Within harmonic transition-state theory on r2SCAN+rVV10//rev-vdW-DF2, the reaction Ru(CH2CHCHCH2)(PhEt)* → Ru(CH2CHCHCH2)* + PhEt* on Ru(10-15) precovered with 5.9 NH per nm² (1.69 nm² cell, PhEt: ethylbenzene) (remark: the same calculation in rev-vdW-DF2 missed its lab check on clean surfaces' barriers; the barrier may be far too high, as the path may not begin at the reactant's lowest pose; the layer rearranges into a higher form than its reference, and a lower one may exist; the search may have missed a lower arrangement of the layer; may be too fast, as any rise to the separated fragments isn't counted) is found to have a log10(s_r) at 300 °C, with s_r the reactive sticking coefficient without blocking by the layer of 0.0.